DFT results

Interstitial Ar in alpha-SnO (space group P4/nmm) (with the pure elements as reservoirs) was studied in rev-vdW-DF2 with HSE06 band edges (remark: an unsure finite-size correction; a lower state may be missing; not converged with the cell's size; not checked against measurements), where its defect formation enthalpy with the Fermi energy at midgap equals 4.22 eV and its q minimizing the formation energy E_f(q) at EF = Eg/2 above the VBM equals 0.00 e.
Within PBEsol, La/W co-substituted Pca2₁ Hf0.5Zr0.5O2 (La on 12.5% of cation sites, W on 6.25% of cation sites) (zero external stress, random alloy modelled by one Hf13Zr13La4W2O64 SQS) (remark: not checked against measurements) is found to have a cell parameter a of 5.320 Å, a unit-cell edge b of 5.114 Å and a c of 5.135 Å.
Within ωB97M-V//ωB97X-D3(BJ), gaseous CHBr (name: bromomethylene) (remark: not checked against measurements; a ground state's spin is unsure) is found to have a vertical electron affinity of 1.13 eV and an EA_adiab of 1.42 eV.
the reaction SiH3OCH(CH2N(CH3)2)(CH3)* → dmap* + SiH3* on Ni/Si-terminated NiSi(111) (dmap: 1-dimethylamino-2-propoxide) was studied in r2SCAN+rVV10//rev-vdW-DF2 (remark: the same calculation in rev-vdW-DF2 missed its lab check; the path may rise further; it probably has a faster way to split; only an estimate, as no saddle converged), where its reaction barrier measured from the adsorbed reactant equals 0.41 eV and its Ea,app (from the gas-phase reactant) equals -0.88 eV.
Within r2SCAN-D4//ωB97X-D3(BJ), the Cd(OH)⁺ + OH + 2e⁻ channel in electron ionization of gas-phase Cd(OH)2 (remark: not checked against measurements) is found to have a thermochemical threshold at 0 K of 11.83 eV.
Within one-shot HSE06 on r2SCAN+rVV10 orbitals and geometries, a free-standing slab model of the anatase (I41/amd) TiO2 (112) surface containing 6 cation layers (2 N substituted for 3 O, 1× per 29 Å² surface cell on each side) (remark: not checked against measurements; one-shot gaps come out too wide in this compound; the k-mesh can miss a band edge) is found to have an electron affinity E_vac − EC (bulk EC, avg. of both faces) of 3.73 eV.
dissociation of adsorbed CH3NH2 into CH3NH* and H* on Al-terminated RuAl(100) was studied in r2SCAN+rVV10//rev-vdW-DF2 (remark: the same calculation in rev-vdW-DF2 missed its lab check), where its Ea,app (from the gas-phase reactant) equals -0.13 eV.
the gas-phase reaction WCl5 + H2 → WHCl4 + HCl was studied in PBE0-D3(BJ) (remark: not checked against measurements; spin-orbit coupling is treated only roughly), where its one-step activation enthalpy at 298 K relative to the separated reactants equals 96.5 kJ/mol and its Eyring activation entropy of one step at 298 K and 1 bar, with separated reactants as reference equals -113 J/(mol K).
Within r²SCAN, a N–Ga defect pair (N_Si–Ga_Si) in elemental silicon (Si) (charge 0, C3v symmetry, local vibrational mode: the only one, 2-fold degenerate) is found to have a vibrational frequency in the harmonic approximation of 611 cm⁻¹, a harmonic vibrational frequency (64-site supercell, single k-point) of 610 cm⁻¹ and a localised-mode wavenumber in the harmonic approximation for ¹⁵N rather than ¹⁴N on the defect's N site of 595 cm⁻¹.
Sn at the S position (Sn_S) in 2H-tungsten(IV) sulfide (space group P63/mmc, #194) was studied in DD-RSH-CAM, where its d_min(Sn–S), q = +1 equals 3.01 Å, its tin displacement from the lattice site in the +1 charge state equals 0.78 Å, its d_min(Sn–W), q = 0 equals 2.92 Å, its tin displacement from the lattice site in the 0 charge state equals 0.63 Å, its d_min(Sn–W), q = -1 equals 2.83 Å and its tin displacement from the lattice site in the -1 charge state equals 0.54 Å.
Co substituting for Al at the (211) twin boundary in θ-CuAl2 (1.36 solute atoms per nm²) was studied in r²SCAN (remark: not checked against measurements; may include another fault beside the boundary), where its segregation energy relative to the equivalent site in bulk CuAl2 (negative if bound), most stable site equals -0.75 eV.
solid GeF4 (molecular crystal, space group I-43m, 1 formula unit per primitive cell) was studied in PBE0-D4//rev-vdW-DF2 (remark: the same calculation in rev-vdW-DF2 missed its lab check on differences between like compounds; melting and decomposition are ignored), where its log10 of the -175 °C saturation vapor pressure in Pa equals -10.0, its log10 of the -125 °C saturation vapor pressure in Pa equals -2.1, its log10 of the -75 °C saturation vapor pressure in Pa equals 1.8, its log10 of the 25 °C saturation vapor pressure in Pa equals 5.5 and its temperature for a sublimation pressure of 1 Torr equals 205 K.